Simulation summary

Ga-Zn-O in the amorphous phase (Ga:Zn at. ratio 5:1), Zn atom (bonded to 4 O and 1 H; to 4 O without the defect; 2.15 Å from the defect) at an O vacancy with one H 3.9 Å away (charge -1; as H on metal; the missing O was bonded to 2 Ga and 2 Zn; the metals nearest to the vacant site are Ga at 1.4 Å, Ga at 1.7 Å, Ga at 2.1 Å, Ga at 3.0 Å and Ga at 3.6 Å); r2SCAN (remark: such values missed their lab check; a learned potential made the glass; metals trap two of the electrons); quadrupole coupling C_Q of ⁶⁷Zn 26.1 MHz; field-gradient asymmetry η 0.62
Ga-Zn-O in the amorphous phase (Ga:Zn at. ratio 1:5), Zn atom (bonded to 3 O; 2.91 Å from the defect) at interstitial H (charge +1; as a hydroxyl; nearest metals Zn at 2.4 Å, Zn at 2.5 Å, Zn at 2.6 Å, Zn at 2.6 Å and Ga at 2.8 Å); LAK on r2SCAN geometries (remark: such values missed their lab check; a learned potential made the glass); quadrupole coupling C_Q of ⁶⁷Zn 52.9 MHz
In-Zn-O in the amorphous phase (In:Zn at. ratio 1:3), Zn atom (bonded to 4 O; 3.63 Å from the defect) at an O vacancy holding one H (charge -1; as H on metal; the missing O was bonded to 1 In and 3 Zn; nearest metals In at 1.7 Å, Zn at 1.9 Å, Zn at 2.0 Å, Zn at 2.2 Å and Zn at 3.1 Å); r2SCAN (remark: such values missed their lab check; a learned potential made the glass; it may ionize in a larger cell; metals trap two of the electrons, and in HSE06 such forms are almost never as stable as charge +1; the sign means little, as η is near 1); quadrupole coupling C_Q of ⁶⁷Zn 20.1 MHz; field-gradient asymmetry η 0.95
amorphous indium gallium zinc oxide with an atomic ratio of In:Ga:Zn = 1:2:1, Zn atom (bonded to 4 O; 3.50 Å from the defect) at interstitial H (charge -1; as a hydroxyl; nearest metals Ga at 2.5 Å, In at 2.7 Å, In at 3.0 Å, Ga at 3.1 Å and Zn at 3.1 Å); LAK on r2SCAN geometries (remark: such values missed their lab check; a learned potential made the glass; it may ionize in a larger cell; metals trap two of the electrons, and in HSE06 such forms are almost never as stable as charge +1); quadrupole coupling C_Q of ⁶⁷Zn 31.3 MHz
In-Zn-O in the amorphous phase (In:Zn at. ratio 1:1), Zn atom (bonded to 4 O; 3.69 Å from the defect) at interstitial H (charge -1; as H on metal; nearest metals Zn at 1.7 Å, Zn at 1.8 Å, Zn at 2.8 Å, Zn at 3.1 Å and In at 3.5 Å); r2SCAN (remark: such values missed their lab check; a learned potential made the glass; usually not the lowest form at this charge); quadrupole coupling C_Q of ⁶⁷Zn 21.5 MHz; field-gradient asymmetry η 0.87
amorphous indium gallium zinc oxide with an atomic ratio of In:Ga:Zn = 1:3:2, Zn atom (bonded to 4 O; 3.15 Å from the defect) at an O vacancy (charge +2; the missing O was bonded to 1 In and 2 Ga; nearest metals In at 2.2 Å, Ga at 2.4 Å, Ga at 2.8 Å, Ga at 2.9 Å and Zn at 3.0 Å); HSE06 on r2SCAN geometries (remark: such values missed their lab check; a learned potential made the glass); quadrupole coupling C_Q of ⁶⁷Zn 14.7 MHz
In-Zn-O in the amorphous phase (In:Zn at. ratio 5:1), Zn atom (bonded to 4 O; 2.65 Å from the defect) at an O vacancy (charge 0; the missing O was bonded to 2 In and 2 Zn; nearest metals In at 1.6 Å, Zn at 1.9 Å, In at 2.2 Å, Zn at 2.7 Å and In at 3.8 Å); LAK on r2SCAN geometries (remark: such values missed their lab check; a learned potential made the glass; it may ionize in a larger cell); quadrupole coupling C_Q of ⁶⁷Zn 37.1 MHz
amorphous indium gallium zinc oxide with an atomic ratio of In:Ga:Zn = 5:1:6, Zn atom (bonded to 4 O; 2.46 Å from the defect) at interstitial H (charge -1; as a hydroxyl; nearest metals Zn at 2.5 Å, Zn at 2.6 Å, Ga at 2.7 Å, In at 2.7 Å and In at 2.8 Å); LAK on r2SCAN geometries (remark: such values missed their lab check; a learned potential made the glass; it may ionize in a larger cell; metals trap two of the electrons, and in HSE06 such forms are almost never as stable as charge +1; includes a lasting rearrangement of the glass); quadrupole coupling C_Q of ⁶⁷Zn 30.3 MHz
amorphous indium gallium zinc oxide with an atomic ratio of In:Ga:Zn = 1:1:2, Zn atom (bonded to 4 O at 1.89 to 2.08 Å), defect-free, melt-quenched sample 8; r2SCAN with semicore states (remark: such values missed their lab check; a learned potential made the glass); quadrupole coupling C_Q of ⁶⁷Zn 21.9 MHz
amorphous indium gallium zinc oxide with an atomic ratio of In:Ga:Zn = 1:3:6, Zn atom (bonded to 4 O; 2.53 Å from the defect) at an O vacancy holding two H (charge +2; as one H on metal and a hydroxyl; the missing O was bonded to 2 Ga and 1 Zn; nearest metals Ga at 1.8 Å, Ga at 1.9 Å, Zn at 2.6 Å, Zn at 3.2 Å and Ga at 3.4 Å); LAK on r2SCAN geometries (remark: such values missed their lab check; a learned potential made the glass; the sign means little, as η is near 1); quadrupole coupling C_Q of ⁶⁷Zn -30.3 MHz
amorphous indium gallium zinc oxide with an atomic ratio of In:Ga:Zn = 2:1:3, Zn atom (bonded to 3 O; 3.65 Å from the defect) at an O vacancy (charge +2; the missing O was bonded to 2 Ga and 1 Zn; nearest metals Ga at 1.4 Å, Zn at 2.2 Å, Ga at 2.5 Å, Zn at 2.7 Å and Zn at 2.8 Å); LAK on r2SCAN geometries (remark: such values missed their lab check; a learned potential made the glass; includes a lasting rearrangement of the glass); quadrupole coupling C_Q of ⁶⁷Zn 54.6 MHz
In-Zn-O in the amorphous phase (In:Zn at. ratio 1:5), Zn atom (bonded to 4 O at 1.88 to 2.09 Å), defect-free, melt-quenched sample 5; r2SCAN with semicore states (remark: such values missed their lab check; a learned potential made the glass); quadrupole coupling C_Q of ⁶⁷Zn -24.8 MHz